Task: estimate the PBE0-D3(BJ)//ωB97X-D3(BJ) result for gas-phase SeH⁺ production via e⁻ + SeH(SiH<sub>3</sub>) → SeH⁺ + SiH<sub>3</sub> + 2e⁻ (remark: not checked against measurements).
Answer: 0 K thermochemical threshold energy 12.96 eV

Q: What does r2SCAN give for heavily Bi-doped Si<sub>3</sub>Ge (P-4m2) with 6.25% substitution on the Ge sublattice (7.5×10²⁰ cm⁻³) (ordered alloy supercell, periodic charge-neutral doping, pristine r2SCAN lattice constants, SOC not included) (remark: the same calculation in HSE06 missed its lab check; the sampled k-points may miss some valleys)?
A: The optical effective mass m*<sub>opt</sub> of the dopant-free host with as many extra electrons and a uniform neutralizing background is 0.444 m_e and the bare plasma frequency ω<sub>p</sub> of the dopant-free host with equally many electrons in jellium is 1.53 eV.